Computed values

Calculations on Li2MnBr6 (R-3) with r2SCAN+rVV10 yield an interlayer sliding barrier of 1.32 meV Å⁻². Calculations on Ta<sub>15</sub>Sr<sub>8</sub>PO<sub>48</sub> (P1, #1) with HSEsol yield a theoretical E<sub>gap</sub> of 4.59 eV.